We ran DFT (r2SCAN) on triclinic ordered Sn0.6Ge0.4 (space group P-1, #2) and found that its magnetic moment is 0.0 μB/atom.
We ran DFT (r2SCAN) on orthorhombic Ti2CuSn (space group Cmmm, #65) (remark: the magnetic order is undecided) and found that its magnetic moment is 0.0 μB/atom.
We ran DFT (r2SCAN) on triclinic CaGeO4 (space group P-1, #2) and found that its magnetic moment is 0.0 μB/atom.
When CrVO4-type gallium phosphate (space group Cmcm, #63) is calculated with DFT (r2SCAN), the magnetic moment is 0.0 μB/atom.
We ran r2SCAN+U+rVV10 on Rb7Mn2I11 (space group R3) (remark: the magnetic order is undecided) and found that its magnetic moment is 0.0 μB/atom.
We ran r2SCAN+rVV10 on triclinic La2Ag8Sn2O11 (space group P1, #1) and found that its magnetic moment is 0.0 μB/atom.
We ran DFT (r2SCAN) on rhombohedral Ca3N2 (calcium nitride) (space group R-3m, #166) and found that its magnetic moment is 0.0 μB/atom.
When tetragonal SmAuAl3 (space group I4mm, #107) is calculated with DFT (r2SCAN) (remark: 4f moments left out), the magnetic moment is 0.0 μB/atom.
We ran r2SCAN+rVV10 on orthorhombic Ir2AsO5 (space group Pnma, #62) and found that its magnetic moment is 0.0 μB/atom.
When rhombohedral Ga7B3 (space group R-3, #148) is calculated with DFT (r2SCAN), the magnetic moment is 0.0 μB/atom.
We ran DFT (r2SCAN) on AuAl5Si4 (space group Pmm2) and found that its magnetic moment is 0.0 μB/atom.
We ran r2SCAN+U on cubic Zn2CrO4 (space group Fd-3m, #227) and found that its magnetic moment is 0.0 μB/atom.